Computed values

Task: estimate the GLLB-SC result for ordered Cd₀.₇₅Zn₀.₂₅Te₀.₂₅S₀.₂₅Se₀.₅ (space group Cm).
Answer: electron effective mass m* 0.12 m_0

Task: estimate the GLLB-SC result for a free-standing 2D crystal of matlockite-type bismuth oxyiodide (1 monolayer).
Answer: electron effective mass m* 0.23 m_0

Task: estimate the LDA result for LaGaTe₃ (space group P3m1).
Answer: electron effective mass m* 1.03 m_0

Q: What does PBEsol give for GeWO₅ (space group Pmma) (remark: doubtful: the gap is so narrow that the bands may be inverted)?
A: The electron effective mass m* is 0.24 m_0.

Q: What does LDA give for In2Al5AsSb3P3 (space group Cm)?
A: The electron effective mass m* is 0.11 m_0.

Q: What does r2SCAN give for ordered Sb₂Se₁.₅S₁.₅ (space group Pmn2₁)?
A: The electron effective mass m* is 0.48 m_0.

Q: What does PBEsol give for ordered Al₀.₇₅Ga₀.₂₅P₀.₂₅As₀.₅Sb₀.₂₅ (space group Cm) (remark: doubtful)?
A: The electron effective mass m* is 0.32 m_0.

Q: What does PBE give for NaLi2AgCl4 (space group R3m)?
A: The electron effective mass m* is 0.51 m_0.

Q: What does PBE give for Sn₃SiGe₂O₁₂ (space group P2)?
A: The electron effective mass m* is 0.44 m_0.

Task: estimate the PBE result for Ta₂AsPO₁₀ (space group C2) (remark: doubtful).
Answer: electron effective mass m* 1.09 m_0

Task: estimate the PBEsol result for ordered Rb₀.₂₅Na₀.₇₅LiO (space group Pm).
Answer: electron effective mass m* 0.43 m_0

Q: What does PBEsol give for ordered Zn₀.₈Cd₀.₂S₀.₈Se₀.₂ (space group Cm)?
A: The electron effective mass m* is 0.14 m_0.

Task: estimate the PBE result for BaSrAu4O8 (space group I-4).
Answer: electron effective mass m* 2.48 m_0

Task: estimate the LDA result for a free-standing 2D crystal of Mo₃SeS₂Te₃ (remark: doubtful).
Answer: electron effective mass m* 0.65 m_0

Q: What does PBEsol give for CdGaAlTe₄ (space group C2) (remark: doubtful)?
A: The electron effective mass m* is 0.50 m_0.

Task: estimate the PW91 result for a free-standing 2D crystal of ordered W₀.₅Mo₀.₅Se₀.₅Te₁.₅ (space group C2/m) (2 monolayers).
Answer: electron effective mass m* 1.18 m_0